Within r²SCAN+rVV10, PtGe(001) (Pnma) covered by Mg(0001) (P6_3/mmc), lattice match 2 is found to have an interface separation energy of 1.85 J/m², a d_min (film–substrate) of 2.56 Å and a Φ(Mg) − Φ(PtGe) of -0.926 eV.
Ru(10-10) (P6_3/mmc) covered by Ni2In3(10-10) (P-3m1) was studied in r²SCAN+rVV10, where its interface separation energy equals 4.43 J/m², its d_min (film–substrate) equals 2.58 Å and its Φ(Ni2In3) − Φ(Ru) equals -0.551 eV.